Simulation summary

formula & space group & functional & volume [Å^3/atom] \\
\hline
Mg$_2$Mn$_3$AlS$_8$ & C2/m, no. 12 & DFT-r2SCAN & 19.2 \\
Na2DyCl5 & Pnma & r2SCAN+rVV10 & 22.6 \\